First-principles data

According to RPBE on r²SCAN geometries, a Bi-on-C substitution in Ta$_2$AlC in P6$_3$/mmc (remark: not checked against measurements) has a defect formation energy of dissolved Bi, carbon chemical potential from diamond, Bi from its bulk of 10.82 eV. According to PBEsol on r²SCAN geometries, a Zn-on-B substitution in TiB$_2$ in P6/mmm (rich limits from the elemental reference phases or the onset of spontaneous vacancy formation, neglecting secondary compound phases) (remark: not checked against measurements; may not be converged with the cell's size) has a solution energy of Zn under Ti-rich conditions, relative to bulk Zn of 2.41 eV and a solution energy of Zn under B-rich conditions, relative to bulk Zn of 4.11 eV. According to RPBE on rescaled r²SCAN geometries, the V_Ti–Cl complex in Ti$_2$AlC in P6$_3$/mmc (Cl with 3 Ti neighbors, one Al vacates its site to form the antisite Al_Ti, incl. vacancy formation, μ_Cl from Cl$_2$(g), μ_Ti from pure Ti) (remark: not checked against measurements) has a solution energy E$_{sol}$ excluding zero-point energy of 1.93 eV and a solution energy E$_{sol}$ with r²SCAN ZPE of 1.95 eV. At the PBEsol on r²SCAN geometries level, an extra V atom in amorphous WSi2 (relaxed from the largest voids, mean over sites) (remark: not checked against measurements; a learned potential made the glass) shows a solution energy relative to bulk V of -0.72 eV. According to r²SCAN on r²SCAN+rVV10 geometries, one Ne atom in amorphous Sc2O3 (at one cell's lowest site, centred 2.47 Å from the nearest atom of the undisturbed glass, closest contact Ne to O 2.54 Å) (remark: not checked against measurements; a learned potential made the glass) has a solution energy (relative to the free gas, negative if bound) of 0.49 eV. According to r²SCAN, the S interstitial in ZrSi$_2$ in Cmcm (most stable site: S substituting for Si with the Si atom pushed out, S with 3 Si and 4 Zr neighbours, Si atoms relaxed off their lattice sites, relative to gaseous S$_2$) (remark: not checked against measurements) has a solution energy E$_{sol}$ excluding zero-point energy of 2.56 eV and a heat of solution with zero-point correction of 2.58 eV. According to r²SCAN, Ir on Ti's site in Ti2N in P42/mnm (rich limits set by the pure elements or spontaneous vacancies, ignoring other compounds) (remark: not checked against measurements) has a solution energy of Ir under Ti-rich conditions, relative to bulk Ir of 2.34 eV and a solution energy of Ir under N-rich conditions, relative to bulk Ir of 0.14 eV. At the HSE06 on r²SCAN geometries level, an extra Mo atom in amorphous Al2SiO5 (charge 0, mean over cells' lowest sites) (remark: not checked against measurements; a learned potential made the glass) shows a solution energy relative to a free molybdenum atom of -1.66 eV.